formula & symmetry & case & method & longest Co–neighbour distance in the first coordination sphere [Å] & ⟨ε$_⊥$⟩ [%] \\
\hline
Ni$_4$Co$_2$FeMn & Pmm2, no. 25 & +2% [100] uniaxial strain & DFT (PBE) & 2.548 & -0.656 \\